DFT results

formula; symmetry; system; theory; remark; specific surface energy [J/m²]
pyrite palladium dinitride; No. 205; (001)-oriented surface, 7.3 Å thick layer; GGA-PBEsol; doubtful: the cells may differ in a second way, such as a distortion that only some of them made, so their differences needn't come from the stated change; -0.61
BaNiAuP; P4/nmm; (101) surface, 3.7 Å film; r²SCAN; -; 0.70
Mn3B4; Immm; (100) surface, 5.8 Å film; GGA-PBEsol; -; 3.40
molybdenum monoarsenide; No. 187; (11-20)-oriented surface, 10.0 Å thick layer; rMS-RPBEl; doubtful: it includes the strain energy of another functional's geometry; 1.89
Al3BNP3; No. 8; (010)-oriented surface, 8.7 Å thick layer; r²SCAN; -; 0.58
Pd2Al; No. 139; (001)-oriented surface, 14.8 Å thick layer; r²SCAN; -; 1.44
In3Al2PAs4; No. 44; (100)-oriented surface, 6.2 Å thick layer; r²SCAN; -; 0.74
MgHgTe2; No. 122; (110)-oriented surface, 9.1 Å thick layer; HISS; doubtful: it includes the strain energy of another functional's geometry; 0.26